{"formula": "InGaZnO4 (amorphous)", "case": "O atom (neighbours Zn at 1.97 Å (which has 4 O), Zn at 2.04 Å (3 O), Zn at 2.07 Å (4 O), In at 2.13 Å (5 O); 2.78 Å from the defect) at an O vacancy (charge 0; the missing O was bonded to 1 Ga and 2 Zn; nearest metals Zn at 1.6 Å, Ga at 1.7 Å, Zn at 1.8 Å, Zn at 2.7 Å and Zn at 3.3 Å), 1 eV broadening, energy scale calibrated to ZnO's measured peak", "xc": "r2SCAN with half a core hole", "remark": "not checked against measurements; a learned potential made the glass", "peak cross-section of the O K-edge absorption (1st of 4 peaks) [Mb]": 1.07, "peak cross-section of the O K-edge absorption (2nd of 4 peaks) [Mb]": 1.12, "peak cross-section of the O K-edge absorption (3rd of 4 peaks) [Mb]": 0.50, "peak cross-section of the O K-edge absorption (4th of 4 peaks) [Mb]": 0.49}
{"formula": "amorphous In-Zn mixed oxide with a molar In-to-Zn ratio of 1:1", "case": "O atom (neighbours Zn at 1.96 Å (which has 4 O), In at 2.03 Å (5 O), In at 2.13 Å (5 O); 2.53 Å from the defect) at an O vacancy (charge +2; the missing O was bonded to 4 In; nearest metals In at 2.1 Å, In at 2.3 Å, In at 2.6 Å, In at 2.7 Å and Zn at 3.0 Å), 1 eV broadening, energy scale calibrated to ZnO's measured peak", "xc": "r2SCAN with a full core hole", "remark": "not checked against measurements; a learned potential made the glass; includes a lasting rearrangement of the glass", "peak cross-section of the O K-edge absorption (1st of 3 peaks) [Mb]": 0.63, "peak cross-section of the O K-edge absorption (2nd of 3 peaks) [Mb]": 0.83, "peak cross-section of the O K-edge absorption (3rd of 3 peaks) [Mb]": 0.55}
{"formula": "Ga2O3 (amorphous)", "case": "O atom (of a hydroxyl; neighbours Ga at 1.90 Å (which has 4 O), Ga at 2.15 Å (5 O); H at 0.970 Å; 0.97 Å from the defect) at interstitial H (charge +1; as a hydroxyl; nearest metals Ga at 2.4 Å, Ga at 2.6 Å, Ga at 2.6 Å, Ga at 3.1 Å and Ga at 3.4 Å), 1 eV broadening, energy scale calibrated to ZnO's measured peak", "xc": "r2SCAN with a full core hole", "remark": "not checked against measurements; a learned potential made the glass; includes a lasting rearrangement of the glass", "peak cross-section of the O K-edge absorption (1st of 2 peaks) [Mb]": 1.89, "peak cross-section of the O K-edge absorption (2nd of 2 peaks) [Mb]": 1.02}
{"formula": "In2O3 (amorphous)", "case": "O atom (of a hydroxyl; neighbours In at 2.20 Å (which has 5 O), In at 2.21 Å (5 O), In at 2.62 Å (6 O); H at 0.995 Å; 1.0 Å from the defect) at interstitial H (charge +1; as a hydroxyl; nearest metals In at 2.6 Å, In at 2.7 Å, In at 2.8 Å, In at 2.9 Å and In at 3.1 Å), 1 eV broadening, energy scale calibrated to ZnO's measured peak", "xc": "LAK with a full core hole on r2SCAN geometries", "remark": "not checked against measurements; a learned potential made the glass", "peak cross-section of the O K-edge absorption (1st of 2 peaks) [Mb]": 0.74, "peak cross-section of the O K-edge absorption (2nd of 2 peaks) [Mb]": 1.19}
{"formula": "amorphous In-Zn mixed oxide with a molar In-to-Zn ratio of 1:3", "case": "O atom (neighbours Zn at 1.99 Å (which has 4 O), Zn at 2.04 Å (5 O), Zn at 2.05 Å (5 O), In at 2.14 Å (5 O); 3.56 Å from the defect) at an O vacancy (charge 0; the missing O was bonded to 2 In and 2 Zn; nearest metals In at 1.7 Å, Zn at 2.3 Å, In at 2.5 Å, Zn at 2.6 Å and Zn at 3.1 Å), 1 eV broadening, energy scale calibrated to ZnO's measured peak", "xc": "r2SCAN with a full core hole", "remark": "not checked against measurements; a learned potential made the glass; it may ionize in a larger cell; includes a lasting rearrangement of the glass", "peak cross-section of the O K-edge absorption (the only peak) [Mb]": 1.06}
{"formula": "amorphous In-Ga-Zn-O (In:Ga:Zn = 3:1:2)", "case": "O atom (of a hydroxyl; neighbours In at 2.13 Å (which has 5 O), In at 2.16 Å (6 O); H at 0.973 Å; 0.97 Å from the defect) at interstitial H (charge +1; as a hydroxyl; nearest metals In at 2.6 Å, In at 2.7 Å, Ga at 2.9 Å, In at 3.0 Å and Ga at 3.1 Å), 1 eV broadening, energy scale calibrated to ZnO's measured peak", "xc": "LAK with a full core hole on r2SCAN geometries", "remark": "not checked against measurements; a learned potential made the glass", "peak cross-section of the O K-edge absorption (the only peak) [Mb]": 1.45}
{"formula": "amorphous In-Ga-Zn oxide (In:Ga:Zn = 4:2:3)", "case": "O atom (neighbours Zn at 2.00 Å (which has 4 O), In at 2.09 Å (5 O), In at 2.20 Å (5 O), In at 2.45 Å (6 O); 2.23 Å from the defect) at an O vacancy (charge +2; the missing O was bonded to 2 In, 1 Ga and 1 Zn; nearest metals Zn at 2.0 Å, In at 2.3 Å, In at 2.4 Å, Ga at 2.5 Å and Ga at 2.7 Å), 1 eV broadening, energy scale calibrated to ZnO's measured peak", "xc": "LAK with a full core hole on r2SCAN geometries", "remark": "not checked against measurements; a learned potential made the glass", "peak cross-section of the O K-edge absorption (1st of 3 peaks) [Mb]": 1.01, "peak cross-section of the O K-edge absorption (2nd of 3 peaks) [Mb]": 0.75, "peak cross-section of the O K-edge absorption (3rd of 3 peaks) [Mb]": 0.36}
{"formula": "amorphous In-Ga-Zn-O (In:Ga:Zn = 1:2:1)", "case": "O atom (neighbours Ga at 1.84 Å (which has 4 O), Ga at 1.92 Å (4 O), Zn at 2.03 Å (4 O); 2.14 Å from the defect) at an O vacancy (charge 0; the missing O was bonded to 1 In, 2 Ga and 1 Zn; nearest metals Ga at 1.6 Å, In at 1.7 Å, Ga at 2.1 Å, Zn at 2.5 Å and Zn at 3.6 Å), 1 eV broadening, energy scale calibrated to ZnO's measured peak", "xc": "r2SCAN with half a core hole", "remark": "not checked against measurements; a learned potential made the glass", "peak cross-section of the O K-edge absorption (1st of 3 peaks) [Mb]": 0.82, "peak cross-section of the O K-edge absorption (2nd of 3 peaks) [Mb]": 0.92, "peak cross-section of the O K-edge absorption (3rd of 3 peaks) [Mb]": 0.65}